Calculated properties

* freestanding HfO2 membrane with (110) faces and 6 cation layers, derived from the tetragonal P42/nmc polymorph, indices based on a 3.6 × 3.6 × 5.2 Å unit cell, 2×1 supercell, no adsorbates, symmetry imposed: one-shot HSE06 on r2SCAN+rVV10 orbitals and geometries (remark: not checked against measurements; keeps its phase only while its symmetry is held; the k-mesh can miss a band edge) ionization energy averaged over both surfaces 8.28 eV, mean of the top- and bottom-surface EAs 3.10 eV, calculated energy band gap (counting any surface states) 5.18 eV
* freestanding Hf0.5Zr0.5O2 membrane with (100) faces and 6 cation layers, derived from the monoclinic P21/c polymorph, alternating Hf and Zr planes, 3 H2O adsorbed per 27 Å² cell on each surface: r2SCAN+rVV10 (remark: the same calculation in HSE06 missed its lab check; some molecules are loosely bound and turn easily; sensitive to the arrangement of H; the k-mesh can miss a band edge) bulk-referenced ionization potential (average of the two surfaces) 6.52 eV
* free-standing (010) slab of antipolar orthorhombic (Pbca) ZrO2 with 6 cation layers, planes indexed using lattice constants 10.1, 5.3, 5.1 Å, surface oxygen replaced by NH, 2 on each face of the 51 Å² cell: one-shot HSE06 on r2SCAN+rVV10 orbitals and geometries (remark: not checked against measurements; sensitive to the arrangement of H; the k-mesh can miss a band edge) ionization energy averaged over both surfaces 7.06 eV, mean of the top- and bottom-surface EAs 2.64 eV, calculated energy band gap (counting any surface states) 4.42 eV
* free-standing (112)-oriented anatase TiO2 film (I41/amd, 6 cation layers thick), surface loading of 1 HF for every 29 Å² of each face: HSE06 on r2SCAN+rVV10 geometries (remark: this method missed its lab check; sensitive to the arrangement of H; the k-mesh can miss a band edge) bulk-referenced ionization potential (average of the two surfaces) 9.09 eV